First-principles data

Formula & Symmetry & Case & Method & Result \\
\hline
W5N6 & P63/mcm, No. 193 & (11-21) slab & r²SCAN & E_vac − EF 4.72 eV \\
Y2Rh3In5 & Cmc21 & - & r²SCAN & formation energy per atom -0.66 eV/atom \\